Compound  Space group  Case  Theory  Remark  Result
Ni3Sn-type Ni₃In  -  +4.5% biaxial strain in the (11-20) plane  N12  doubtful  cell volume per atom 13.2 Å³/atom
CdCuOS  P4/nmm  -1.5% biaxial strain in the (100) plane  HSE  -  cell volume per atom 17.5 Å³/atom
Nb2PtAl3  Cmmm  +2% biaxial strain in the (001) plane, other dimensions held  r²SCAN  -  N(E) within ~0.2 eV of EF 0.380 states/eV per atom; strain energy per atom 14.53 meV atom⁻¹; half-trace of the in-plane stress tensor (compression negative) 6.857 GPa
ScNb2Mg  P4/mmm  -  optB86b-vdW  -  cell volume per atom 19.1 Å³/atom
W₂CoPt  Pmm2, #25  -  HSE  -  E_form 0.14 eV atom⁻¹
Al₅N₂SbP₂  Cm, #8  -  WC  -  N(E) within ~0.4 eV of EF 0.109 states/eV per atom; formation energy referenced to the Imm2 phases of Al₅N₂P₃ and Al₅N₂Sb₃ 8.312 meV atom⁻¹
Cd₂PbZnSTe₃  Amm2, #38  -  r²SCAN  without LO-TO splitting  top zone-centre optical mode 195 cm⁻¹
Sc₃In₂AlN₆  Amm2, #38  -  GGA-PBEsol  -  E_form -1.09 eV atom⁻¹
Sr₂Ge₃Al₅  P4̄m2, #115  -  r²SCAN  -  density ρ 3.933 g/cm³; mean nearest-neighbor separation 2.795 Å; cell parameter a 4.620 Å; cell parameter along the c axis 10.45 Å; avg. 1NN shell distance (Ge site) 2.623 Å
Ca₄LaB₃O₁₀  Cm, #8  at 5 GPa  evGW0@r2SCAN  -  calculated electronic band gap 7.17 eV
Cs2HgPbCl6  Fm-3m  -  PBEsol+D3(BJ)  -  directional harmonic mean hole mass ⟨1/mh*⟩⁻¹ 0.492 m_e
CoCuAl4  R-3m  on the lattice of PtCuAl4  GGA-PBEsol  -  calculated electronic band gap 0.00 eV